DFT results

Mn3O5 (manganese oxide) in No. 2 was studied in r²SCAN+U, where its density equals 4.75 g/cm^3 and its energy relative to competing phases equals 16 meV atom⁻¹.
ZnCoW2O8 (zinc cobalt tungsten oxide) in No. 3 was studied in r²SCAN+U, where its density equals 7.82 g/cm^3 and its energy relative to competing phases equals 0 meV atom⁻¹.